crystal, symmetry, functional, shear modulus μ [GPa], Young's modulus E [GPa], Poisson's ratio, calculated density [g/cm^3], bulk modulus [GPa], universal anisotropic index, measured
La₃Zn₂Ga₉, "Immm, orthorhombic", r2SCAN, 45.3, 112, 0.24, 6.90, 72.5, 0.30, -
Pb2SmAl3O8, Pn-3m, r2SCAN, 50.8, 132, 0.30, 5.98, 108, 0.64, -
Ca₄YAu₅, "P4/mmm, tetragonal", r2SCAN, 22.9, 61.0, 0.33, 8.75, 60.3, 0.05, -
Ag₂Se, "Pnma, orthorhombic", r2SCAN, 15.3, 42.4, 0.39, 8.00, 61.9, 0.22, Ag2Se (P212121): density 8 g/cm³